Simulation summary

According to DFT-HSE06, interstitial N near the interface of SiO2 on Si3N4 (1.2 Å into the amorphous SiO2 from interface 1, bonded to 1 N at charge +3, bonded to 3 Si at charge -3) (remark: one site in one model; the defect moves or rebonds away from this site; its depth differs with its charge; this method missed its lab check) has a (+1/0) charge transition level above the a-Si3N4 VBM of 0.65 eV, a conduction band minimum of amorphous Si3N4 minus the (+1/0) charge transition level of 3.79 eV, a (+1/0) charge transition level above the a-SiO2 VBM of 3.06 eV, a conduction band minimum of amorphous SiO2 minus the (+1/0) charge transition level of 4.41 eV, a (0/-1) charge transition level above the a-Si3N4 VBM of 1.49 eV and a conduction band minimum of amorphous Si3N4 minus the (0/-1) charge transition level of 2.95 eV.